First-principles data

cubic Ir4ScLiO8 [F-43m, cubic] was studied in LDA (remark: doubtful), where its hole effective mass (harmonic mean over directions) equals 7.888 mₑ.

BaSrZr2O6 [Amm2] (-1.5% uniaxial strain along [010]) was studied in PBEsol (remark: doubtful), where its hole effective mass (harmonic mean over directions) equals 1.295 mₑ.

Within PBE, monoclinic Ga2B3N3P2 [Cm, monoclinic] (under 10 GPa pressure) is found to have a hole effective mass (harmonic mean over directions) of 0.375 mₑ.

GeSi11 [Cm] was studied in GFN1-xTB (tight binding), where its hole effective mass (harmonic mean over directions) equals 0.366 mₑ.

rhombohedral SnCdMg3SiO8 [R3m, rhombohedral] was studied in r²SCAN+D3(BJ)-ATM (remark: doubtful), where its hole effective mass (harmonic mean over directions) equals 1.715 mₑ.

rhombohedral PbB2SiO6 [R-3, rhombohedral] was studied in PBEsol, where its hole effective mass (harmonic mean over directions) equals 1.448 mₑ.

tetragonal HfZrSr2O6 [P4/mmm, tetragonal] (under 8 GPa pressure) was studied in PBEsol (remark: doubtful), where its hole effective mass (harmonic mean over directions) equals 1.183 mₑ.

Within LDA, orthorhombic CSiO4 [Imm2, orthorhombic] (under 7.5 GPa pressure) is found to have a hole effective mass (harmonic mean over directions) of 1.502 mₑ.